HSE06 gives the (100) surface of CaCu9Cd2 (space group P4/mbm, no. 127) (4.1 Å film) a work function of 4.2 eV. r2SCAN predicts that the (100) surface of CoPd2 (space group C2/m) (19.4 Å film) has a work function of 4.6 eV. HSE06 predicts that the (11-20) surface of CrIr (space group P-6m2, no. 187) (12.0 Å film) has a work function of 4.7 eV. r2SCAN+rVV10 gives a freestanding sheet of HfTaSe (space group P4/nmm, no. 129) (1 layer) a work function of 4.1 eV. r2SCAN gives the (110) surface of MoCo3Al2 (space group P4/mmm, no. 123) (7.7 Å film) a work function of 4.8 eV. PBEsol predicts that the (11-20) surface of FeCo5Pd (space group R3m, no. 160) (6.3 Å film) has a work function of 4.6 eV. rVV10 predicts that a freestanding sheet of MnPSe4 (space group C2/m, no. 12) (2 layers) has a work function of 5.3 eV. r2SCAN gives the (010) surface of AgCu2GaS4 (space group Pmn21) (12.7 Å film) a work function of 5.7 eV. r2SCAN predicts that the (0001) surface of Li2ZnSi (space group P63/mmc, no. 194) (12.2 Å film) has a work function of 2.2 eV. PBEsol gives the (11-20) surface of α-iron(III) oxide (7.0 Å film) (remark: doubtful) a work function of 5.5 eV. In the lab, Fe2O3 (R-3c) shows a work function of 5.4 eV (average for clean surface). HSE06 predicts that the (001) surface of NiAl12 (space group Im-3, no. 204) (11.2 Å film) has a work function of 4.1 eV. vdW-DF-cx predicts that the (110) surface of Mg3La4Y (space group P4/mmm, no. 123) (8.2 Å film) has a work function of 2.3 eV. r2SCAN gives the (110) surface of MnFeCoPd (space group P4mm, no. 99) (3.8 Å film) a work function of 4.5 eV. HISS predicts that the (110) surface of MgZrPdZn (space group F-43m, no. 216) (4.6 Å film) has a work function of 3.9 eV. BEEF-vdW gives the (110) surface of Sr4Cu2Al3 (space group C2/m, no. 12) (7.8 Å film) a work function of 2.7 eV. PBEsol gives a (10-10) slab of Hf3RhPd2Al3 (about 12 Å thick (on the ordered crystal's own axes), with Pt for the outermost Pd) a work function of 4.1 eV. r2SCAN predicts that the (101) surface of Ti2MoGa2 (space group P4/mbm, no. 127) (12.1 Å film) has a work function of 4.0 eV. PBEsol gives the (100) surface of SrAg2GeSi (space group I4mm, no. 107) (6.6 Å film) a work function of 3.9 eV. r2SCAN gives the (11-20) surface of LaAuAs (space group P3m1, no. 156) (8.8 Å film) a work function of 4.2 eV. r2SCAN+SOC gives the (100) surface of WRh3 (space group Pmmn) (6.5 Å film) a work function of 5.1 eV. HSE12s gives a (10-10) slab of CrIr5 (about 12 Å thick ({11-20} on the underlying hexagonal axes), with Rh for the outermost Ir) a work function of 4.1 eV. HSE06 predicts that the (001) surface of Ni2Cu (space group C2/c) (4.0 Å film) (remark: doubtful: the cells may be in different spin or electronic states, so their differences needn't come from the stated change) has a work function of 4.2 eV. PBEsol gives the (110) surface of TiVFeCo (space group F-43m, no. 216) (4.1 Å film) a work function of 4.4 eV. HSE06 gives the (110) surface of AgCu3 (space group P4/mmm, no. 123) (9.5 Å film) a work function of 4.2 eV. HSE06 gives the (110) surface of MgSc2Ir (space group P4/mmm, no. 123) (13.2 Å film) a work function of 3.6 eV. PBEsol predicts that the (010) surface of Ba6Mg5Ag (space group Cmmm, no. 65) (9.0 Å film) has a work function of 2.7 eV. PBEsol gives the (11-20) surface of Co2PdNi (space group P-6m2, no. 187) (7.7 Å film) a work function of 4.6 eV. PBEsol predicts that the (001) surface of CoPd2Ni5 (space group Immm, no. 71) (7.5 Å film) has a work function of 4.7 eV. r2SCAN gives the (100) surface of YZnGa3 (space group I4mm, no. 107) (8.3 Å film) a work function of 4.3 eV. HSE06 gives the (100) surface of TaNb6 (space group I4/mmm, no. 139) (4.9 Å film) a work function of 3.6 eV. PBEsol predicts that the (100) surface of SrCuCrAs2 (space group I-4m2, no. 119) (8.0 Å film) has a work function of 4.0 eV. HSE06 gives the (110) surface of TiNb (space group Pm-3m, no. 221) (9.1 Å film) a work function of 4.8 eV.